Computed values

r²SCAN+rVV10 with HSE06 band edges gives the LaScO$_{3}$(100) (Pnma)/Pb$_{2}$ZrTiO$_{6}$(100) (I4mm) [perovskite (110)] heterojunction a valence-band edge of LaScO$_{3}$ above that of Pb$_{2}$ZrTiO$_{6}$ of -0.74 eV.

HSE predicts that I-42d CuInSe2(101) on I-42d CdSiAs2(101) (remark: this method missed its lab check) has a valence-band edge of CuInSe$_{2}$ above that of CdSiAs$_{2}$ of -0.40 eV and a conduction-band edge of CuInSe$_{2}$ above that of CdSiAs$_{2}$ of -1.12 eV.

r²SCAN+rVV10 with HSE06 band edges gives the Ga$_{2}$AsP(100) (P$\bar{4}$m2) [zincblende (110)]/CaF$_{2}$(110) (Fm$\bar{3}$m) heterojunction a valence-band edge of Ga$_{2}$AsP above that of CaF$_{2}$ of 5.98 eV and a conduction-band edge of Ga$_{2}$AsP above that of CaF$_{2}$ of -1.75 eV.

r²SCAN+rVV10 with HSE06 band edges predicts that the LaInO$_{3}$(001) (Pnma)/CuAlO$_{2}$(01$\bar{1}$2) (R$\bar{3}$m) heterojunction has a valence-band edge of LaInO$_{3}$ above that of CuAlO$_{2}$ of -1.70 eV and a conduction-band edge of LaInO$_{3}$ above that of CuAlO$_{2}$ of -0.85 eV.

r²SCAN+rVV10 with HSE06 band edges gives the PbZrO$_{3}$(011) (Pbam)/BaMg$_{2}$Sb$_{2}$(10$\bar{1}$1) (P$\bar{3}$m1) heterojunction a valence-band edge of PbZrO$_{3}$ above that of BaMg$_{2}$Sb$_{2}$ of -2.50 eV and a conduction-band edge of PbZrO$_{3}$ above that of BaMg$_{2}$Sb$_{2}$ of -0.14 eV.

r²SCAN+rVV10 with dielectric-dependent hybrid r²SCAN band edges gives the CdSe(110) (F$\bar{4}$3m)/ZnTe(110) (F$\bar{4}$3m) heterojunction a valence-band edge of CdSe above that of ZnTe of -0.92 eV. Experiment gives the interface of ZnTe with CdSe a valence band offset of 0.64 eV (in size).

r²SCAN+rVV10 with dielectric-dependent hybrid r²SCAN band edges predicts that F-43m AgI(110) on F-43m CdTe(110) (remark: not checked against measurements) has a valence-band edge of AgI above that of CdTe of -0.57 eV and a conduction-band edge of AgI above that of CdTe of 0.78 eV.

r²SCAN+rVV10 with HSE06 band edges gives the ZnSnAs$_{2}$(110) (I$\bar{4}$2d)/KI(110) (Fm$\bar{3}$m) heterojunction a valence-band edge of ZnSnAs$_{2}$ above that of KI of 2.09 eV and a conduction-band edge of ZnSnAs$_{2}$ above that of KI of -1.98 eV.

HSE gives the CuInSe$_{2}$(110) (I$\bar{4}$2d)/CuGaSe$_{2}$(110) (I$\bar{4}$2d) heterojunction a valence-band edge of CuInSe$_{2}$ above that of CuGaSe$_{2}$ of 0.07 eV.

r²SCAN+rVV10 with HSE06 band edges predicts that the InGaAs$_{2}$(112) (P$\bar{4}$m2) [zincblende (110)]/SrBiO$_{3}$(010) (P2$_{1}$/c) heterojunction has a valence-band edge of InGaAs$_{2}$ above that of SrBiO$_{3}$ of 0.74 eV and a conduction-band edge of InGaAs$_{2}$ above that of SrBiO$_{3}$ of 0.21 eV.

r²SCAN+rVV10 with HSE06 band edges predicts that the CdSe(110) (F$\bar{4}$3m)/CuAlS$_{2}$(110) (I$\bar{4}$2d) heterojunction has a valence-band edge of CdSe above that of CuAlS$_{2}$ of -0.26 eV and a conduction-band edge of CdSe above that of CuAlS$_{2}$ of -2.00 eV.

HSE predicts that the AgGaSe$_{2}$(101) (I$\bar{4}$2d)/MgGeAs$_{2}$(101) (I$\bar{4}$2d) heterojunction, fit 2 (remark: this method missed its lab check) has a valence-band edge of AgGaSe$_{2}$ above that of MgGeAs$_{2}$ of -0.27 eV and a conduction-band edge of AgGaSe$_{2}$ above that of MgGeAs$_{2}$ of -0.40 eV.

r²SCAN+rVV10 with HSE06 band edges gives I-42d CuGaS2(110) on F-43m AlP(110) a valence-band edge of CuGaS$_{2}$ above that of AlP of 0.28 eV and a conduction-band edge of CuGaS$_{2}$ above that of AlP of 0.20 eV.

r²SCAN+rVV10 with HSE06 band edges predicts that I-42d CuInSe2(110) on Cmc21 BaZnF4(010) has a valence-band edge of CuInSe$_{2}$ above that of BaZnF$_{4}$ of 4.50 eV and a conduction-band edge of CuInSe$_{2}$ above that of BaZnF$_{4}$ of -1.92 eV.

r²SCAN+rVV10 with HSE06 band edges gives P-4m2 AlInAs2(100) [zincblende (110)] on Pn-3m Cu2O(110) a valence-band edge of AlInAs$_{2}$ above that of Cu$_{2}$O of 0.42 eV and a conduction-band edge of AlInAs$_{2}$ above that of Cu$_{2}$O of -0.13 eV.

r²SCAN+rVV10 with HSE06 band edges predicts that the InP(110) (F$\bar{4}$3m)/CdSnAs$_{2}$(110) (I$\bar{4}$2d) heterojunction (remark: not checked against measurements) has a valence-band edge of InP above that of CdSnAs$_{2}$ of -0.53 eV and a conduction-band edge of InP above that of CdSnAs$_{2}$ of 0.66 eV.

r²SCAN+rVV10 with HSE06 band edges gives Imma Ca3GeO(001) on F-43m ScAuSn(110) a valence-band edge of Ca$_{3}$GeO above that of ScAuSn of 0.41 eV and a conduction-band edge of Ca$_{3}$GeO above that of ScAuSn of 0.86 eV.

r²SCAN+rVV10 with HSE06 band edges gives the AlGaN$_{2}$(110) (Pmc2$_{1}$) [wurtzite (10-10)]/RbN$_{3}$(100) (I4/mcm) heterojunction a valence-band edge of AlGaN$_{2}$ above that of RbN$_{3}$ of 1.24 eV and a conduction-band edge of AlGaN$_{2}$ above that of RbN$_{3}$ of 0.07 eV.

r²SCAN+rVV10 with dielectric-dependent hybrid r²SCAN band edges predicts that the CuI(100) (F$\bar{4}$3m)/AlInAs$_{2}$(001) (P$\bar{4}$m2) [zincblende (100)] heterojunction, fit 4 (remark: not checked against measurements) has a valence-band edge of CuI above that of AlInAs$_{2}$ of 0.32 eV and a conduction-band edge of CuI above that of AlInAs$_{2}$ of 1.67 eV.

r²SCAN+rVV10 with dielectric-dependent hybrid r²SCAN band edges gives the ZnGeAs$_{2}$(100) (I$\bar{4}$2d)/GaAs(100) (F$\bar{4}$3m) heterojunction, fit 2 (remark: not checked against measurements) a valence-band edge of ZnGeAs$_{2}$ above that of GaAs of 0.14 eV and a conduction-band edge of ZnGeAs$_{2}$ above that of GaAs of -0.23 eV.

r²SCAN+rVV10 with dielectric-dependent hybrid r²SCAN band edges predicts that the ZnGeAs$_{2}$(110) (I$\bar{4}$2d)/MgSiAs$_{2}$(110) (I$\bar{4}$2d) heterojunction (remark: not checked against measurements) has a valence-band edge of ZnGeAs$_{2}$ above that of MgSiAs$_{2}$ of 0.74 eV and a conduction-band edge of ZnGeAs$_{2}$ above that of MgSiAs$_{2}$ of -0.26 eV.

HSE predicts that the CdTe(110) (F$\bar{4}$3m)/HgCdTe$_{2}$(100) (P$\bar{4}$m2) [zincblende (110)] heterojunction, fit 2 (remark: not checked against measurements) has a valence-band edge of CdTe above that of HgCdTe$_{2}$ of -0.22 eV and a conduction-band edge of CdTe above that of HgCdTe$_{2}$ of 0.63 eV.

r²SCAN+rVV10 with dielectric-dependent hybrid r²SCAN band edges gives F-43m BeTe(110) on P-4m2 AlInP2(100) [zincblende (110)], fit 3 (remark: this method missed its lab check) a valence-band edge of BeTe above that of AlInP$_{2}$ of 0.18 eV and a conduction-band edge of BeTe above that of AlInP$_{2}$ of 0.53 eV.

r²SCAN+rVV10 with HSE06 band edges predicts that the GeO$_{2}$(10$\bar{1}$1) (P3$_{1}$21)/HfGeO$_{4}$(001) (I4$_{1}$/a) heterojunction has a valence-band edge of GeO$_{2}$ above that of HfGeO$_{4}$ of 0.07 eV and a conduction-band edge of GeO$_{2}$ above that of HfGeO$_{4}$ of -0.74 eV.